Calculated properties

| Formula | Symmetry | Functional | Remark | ω$_{max}$(Γ) [cm^-1] |
|---|---|---|---|---|
| Tl$_3$GaF$_6$ | Fm-3m, no. 225 | r2SCAN | without LO-TO splitting | 547 |
| Ca2BiBr | R-3m | r2SCAN+rVV10 | without LO-TO splitting | 203 |